Calculated properties

BeCdSn2As4 (100) surface (I-4), 11.6 Å thick film
functional: GGA-PBEsol
surface energy γ: 0.74 J m-2

ScGeBiTe4 (R3m), atomically thin sheet, 1-layer
functional: LDA
remark: doubtful
ionization potential: 5.82 eV

CdHg2S3 (100) surface (I-4m2), 6.2 Å thick film
functional: HSE06
ionization potential: 6.13 eV

GaAl6PAs6 (R3m), neutral As-on-Al antisite (site 3 of 6), 42-atom cell
functional: DD-PBE0
theoretical highest occupied to lowest unoccupied eigenvalue gap: 0.817 eV

Cs2NiBrCl5 (I4mm)
functional: r²SCAN
median of the optical transition energies: 3.842 eV

CaBi2SnO6 (R3), Sb dopant on a Sn site, site fraction 1/4
functional: LDA
theoretical width of the largest electronic gap close to E_F: 1.811 eV
theoretical highest occupied to lowest unoccupied eigenvalue gap: 0.000 eV

AlB2 (P6/mmm), Co dopant on an Al site, site fraction 1/18
functional: MS0
remark: doubtful: the run may have ended in a false, metastable or unconverged electronic or spin state
mean density of states in a window of roughly ±0.4 eV centred on E_F: 0.155 states/eV per atom
net spin magnetisation per cell: 0.002 Bohr magnetons
maximum site-projected spin moment: 0.002 Bohr magnetons

Ba2AuP (11-20) surface (R3m), 9.1 Å thick film
functional: LDA
ionization potential: 2.97 eV

Mg2CdTe3 (Cc), Bi dopant on a Te site (site 1 of 3), site fraction 1/18
functional: r²SCAN
substitution energy: 2.53 eV

CaLaCuGa, (110)-oriented slab, approx. thickness 10 Å, Sr instead of the outermost Ca
functional: HSE06
theoretical band gap: 0.00 eV

ScHf2ZrN4 (P2/m), neutral Sc-site vacancy, relative to the pure elements, supercell of 32 atoms
functional: r²SCAN
energy of formation: 3.10 eV

Zr3Ir2NiZn2Ga (Cm)
functional: rVV10
mean density of states in a window of roughly ±0.4 eV centred on E_F: 0.645 states/eV per atom

Fe2PtNi (I4/mmm)
functional: HSE06
theoretical band gap: 0.00 eV

CsTl2NbTe4 (I-42m)
functional: LDA
theoretical minimum direct energy gap: 1.681 eV

AgFeZr2F11 (C2/m), Ta substituting for Zr, 1 in 4
functional: HSE06
remark: doubtful
theoretical width of the largest electronic gap close to E_F: 2.248 eV
theoretical highest occupied to lowest unoccupied eigenvalue gap: 2.248 eV
net spin magnetisation per cell: 7 Bohr magnetons
maximum site-projected spin moment: 3.753 Bohr magnetons

ordered Cd0.2Zn0.8O (100) surface (I-4), 7.3 Å thick film
functional: optPBE-vdW
ionization potential: 6.13 eV

Sc2IrPt (Cmmm), neutral H interstitial, relative to the pure elements, supercell of 32 atoms
functional: r²SCAN
energy of formation: -0.02 eV

Ti2AlC (R-3m), neutral C-site vacancy, relative to the pure elements, supercell of 28 atoms
functional: HSE06
remark: doubtful: it includes the strain energy of another functional's geometry
energy of formation: 3.54 eV

chalcopyrite AgAlSe2, Cd dopant on an Ag site, site fraction 1/10
functional: r²SCAN
substitution energy: 0.83 eV

MoReS4 (C2/m)
functional: r2SCAN+D3(BJ)
heat of formation: -0.79 eV per atom

2H delafossite CuAlO2, Zn dopant on a Cu site, site fraction 1/8
functional: BEEF-vdW
remark: doubtful: it includes the strain energy of another functional's geometry
substitution energy: 0.70 eV

Cs2K4I5Br (Amm2)
functional: r2SCAN+D4
V/N: 48.2 A^3/atom

K2VBr6 (C2/m), (110) surface, 11.7 Å film
functional: HISS
theoretical band gap: 2.49 eV

AlIn3Ga4P6Sb2 (Pm)
functional: PET-OMat-S (machine-learned potential)
V/N: 25.1 A^3/atom